Calculated properties

## As₂AuCs₅(11-20) surface (#166), 9.2 Å thick film
HSE06 results
average distance from each atom to its closest neighbor: 3.145 angstrom
z_max − z_min of the slab's atomic positions: 7.284 angstrom
shortest interatomic distance d_min: 2.514 angstrom

## ScMnCo2C (P2/m), neutral Co vacancy, 30-atom cell
HISS results
DOS within ~0.4 eV of EF: 0.174 states/eV per atom
spin polarisation in the vicinity of the Fermi level: 54.24 %
net μ_spin per cell: 33.42 Bohr magnetons
largest atomic spin magnetic moment: 3.280 Bohr magnetons

## InAl4P5 (Cm), Si substituting for In, 1 in 5
LDA results
remark: doubtful: it includes the strain energy of another functional's geometry
substitutional energy: 0.8 eV

## Ga₈N₇P (#8), neutral N-site vacancy (site 1 of 5), pure-element reservoirs, 32-atom supercell
HSE06 results
remark: doubtful: it includes the strain energy of another functional's geometry
formation energy E_f: 3.0 eV

## CoFe₆Ni₂Pd₃ (#99), substitutional Cu impurity at the Pd site (site 3 of 3), dopant: Cu, 8.33%
r²SCAN+rVV10 results
DOS within ~0.4 eV of EF: 0.659 states/eV per atom
spin polarisation in the vicinity of the Fermi level: -60.90 %
net μ_spin per cell: 90.05 Bohr magnetons
largest atomic spin magnetic moment: 3.215 Bohr magnetons

## Ca2Pt3AlGe4 (P-4m2), neutral Pt vacancy (4-fold site), 30-atom cell, from the pure elements
HSE06 results
remark: doubtful: it includes the strain energy of another functional's geometry
formation energy E_f: 2.2 eV

## Al₆B₂CIn₃ (#12)
PBEsol results
crystal density: 4.344 g/cm³
average distance from each atom to its closest neighbor: 2.262 angstrom
a-axis lattice constant: 5.781 angstrom
b lattice parameter: 9.866 angstrom
c: 7.720 angstrom
conventional-cell β: 110.3 degrees

## BaGeInPd₂(100) surface (#129), 9.0 Å thick film
LDA results
WF: 3.2 eV

## Cu₂P₂Sn(10-11) surface (#164), 11.8 Å thick film
HSE06 results
WF: 4.6 eV

## Pd3PtNi4Ge2Ti2 (I4mm)
r2SCAN results
E_f: -0.4 eV per atom

## AsGa, substitutional W impurity at the Ga site, 1 of 16 replaced
PET-OMat-S (machine-learned potential) results
substitutional energy: 3.4 eV

## AlGaTe₂ (#8)
rVV10 results
remark: doubtful: it relaxed to a cell whose proportions differ from the given one's by over 8%
hole effective mass mh* harmonically averaged over directions: 0.170 m0
arithmetic mean of the Voigt and Reuss shear moduli: 14.78 GPa
polycrystalline Young's modulus (Hill): 37.25 GPa
max. Γ phonon freq. (computed cell): 358.1 cm-1
E_mix (ref. GaTe and AlTe, both R-3m): -14.15 meV atom⁻¹
polycrystalline Poisson's ratio ν (Hill average): 0.260

## HfMoO4 (I41/amd), (110) surface, 7.0 Å film
HSE06 results
remark: doubtful: two programs disagree under PBEsol
largest atomic spin magnetic moment: 1.355 Bohr magnetons

## TiZnBi, (001) film, about 14 Å thick ({001} on the underlying tetragonal axes), with Sb for the outermost Bi
PBEsol results
WF: 4.4 eV

## Nb₅OSe (#65)
r²SCAN+D3(BJ) results
mean bond length at the Se site for 6-fold coordination: 2.847 angstrom

## GePbSi₅Sn (#8)
PET-OMAD-S (machine-learned potential) results
volume per atom: 24 Å³/atom

## HfNbS₆Zr (#149)
HSE06+D3(BJ) results
remark: doubtful: it includes the strain energy of another functional's geometry
E_f: -1.6 eV per atom

## Al₂O₃(010) surface (#14), 18.0 Å thick film
r2SCAN results
ionization potential: 7.6 eV

## GaMnPd₂ (#123), neutral Pd-on-Ga antisite, supercell size: 32 atoms
PBEsol results
DOS within ~0.4 eV of EF: 0.463 states/eV per atom
spin polarisation in the vicinity of the Fermi level: -47.44 %
net μ_spin per cell: 35.65 Bohr magnetons
largest atomic spin magnetic moment: 3.966 Bohr magnetons

## Mo₂Se₃Te (#12)
HSE06+D3 results
volume per atom: 21 Å³/atom

## Cu₂MgPdSc₄(11-20) surface (#166), 11.7 Å thick film
LDA results
DOS within ~0.2 eV of EF: 0.948 states/eV per atom

## Al₂BaMg₆ (#123)
LDA results
bulk modulus B0: 41 GPa

## Pt9Pd2Sb (P4/mmm)
r²SCAN+rVV10+SOC results
DOS within ~0.4 eV of EF: 1.069 states/eV per atom

## AgCuGeTe₄Zn (#82)
r2SCAN results
DOS within ~0.4 eV of EF: 0.145 states/eV per atom

## Bi₂NaO₆Ta (#146), neutral O-site vacancy (2-fold site), pure-element reservoirs, 40-atom supercell
r2SCAN results
formation energy E_f: 5.0 eV

## In₄SSe₃, substitutional Sb impurity at the Se site (site 3 of 3) in a sheet, 1 of 12 replaced
r²SCAN+D3(BJ) results
remark: doubtful
electron affinity: 5.5 eV

## Br₂Cl₄Cs₂S (#139), substitutional Se impurity at the Br site, 1 of 8 replaced
r2SCAN results
a-axis lattice constant: 7.547 angstrom
c: 10.10 angstrom
average distance from the dopant atom to the nearest neighboring atom: 2.286 angstrom
relative change in volume per atom: 0.176 %

## AlIn₄PSb₄ (#8), substitutional Cd impurity at the In site (site 2 of 4), 1 of 12 replaced
GAM results
remark: doubtful
substitutional energy: 0.4 eV

## Ca2Mg3Au2Ga (Cm), neutral Mg vacancy (next to 3 Au, 5 Ca and 4 Mg), 48-atom cell, from the pure elements
PBEsol results
formation energy E_f: 1.4 eV

## PSb (#2), neutral Sb-site vacancy, supercell size: 36 atoms
r²SCAN+D3(BJ) results
displacement d_max of the most displaced host atom: 1.014 angstrom

## LiO3 (Imm2), (010) surface, 5.0 Å film
TASK results
DOS within ~0.2 eV of EF: 0.195 states/eV per atom

## V5Se4 (I4/m), (110) surface, 6.5 Å film
PBEsol+DMFT results
maximum PM-phase persistent d-shell moment: 1.278 Bohr magnetons
max. d-shell μ_inst: 2.237 Bohr magnetons
mass enhancement m*/m: 2.188